| Compound | Space group | Case | Theory | Remark | Defect formation energy [eV] |
|---|---|---|---|---|---|
| Al (aluminium) | - | neutral carbon interstitial defect, 27-atom supercell, elemental reference states | DFT (PBEsol) | doubtful | 1.2 |
| Y3Ni8Ga | Cm, no. 8 | neutral gallium antisite on the yttrium site (next to 1 Ga, 12 Ni and 3 Y), 36-atom supercell, elemental reference states | r2SCAN meta-GGA | - | 0.7 |
| Sr2PdCu3Sn4 | P-4m2, no. 115 | neutral copper monovacancy (4-fold site), 30-atom supercell, elemental reference states | BLYP | doubtful: it includes the strain energy of another functional's geometry | 0.2 |
| Ti3SiO8 | P2/m, no. 10 | neutral oxygen monovacancy (site 2 of 4), 48-atom supercell, elemental reference states | r2SCAN+D3(BJ) | - | 5.4 |
| ZrTi7C4 | Pm | neutral C vacancy (site 1 of 3), 36-atom cell, from the pure elements | r2SCAN meta-GGA | - | 3.0 |
| BiInNi2O6 | R3, no. 146 | neutral nickel monovacancy (site 1 of 2), 40-atom supercell, elemental reference states | r2SCAN meta-GGA | doubtful: the cells may be in different spin or electronic states, so their differences needn't come from the stated change | 2.1 |
| MgRh4Zn2Ge | P4/mmm, no. 123 | neutral germanium monovacancy, 32-atom supercell, elemental reference states | DFT (PBEsol) | - | 4.2 |
| Ca3LaSn12 | P4/mmm | neutral Sn vacancy (site 3 of 5), 32-atom cell, from the pure elements | DFT-LDA | doubtful: it includes the strain energy of another functional's geometry | 0.9 |